LiHfZrIr2CuSn2 (R3m, #160), temperature: 600, bands: hse06, carriers: holes, doping: 19 / strained cells' levels (r2SCAN, without spin-orbit coupling) / deformation potential E_def of the valence band: 1.3 eV
CdI2-type silicon(IV) sulfide, carriers: electrons / PBEsol, with the gap widened to HSE06's / electronic part of the relative permittivity after widening the bandgap to that of HSE06: 6.5 / total (electronic + ionic) dielectric constant with the gap shifted to that of HSE06: 10.4
TiV5B8 (P-4m2, #115) / r2SCAN meta-GGA / bulk modulus B_0: 287 GPa
Pd3CuIn4 (Im-3m, #229) / r2SCAN meta-GGA / formation energy per atom: -0.41 eV atom⁻¹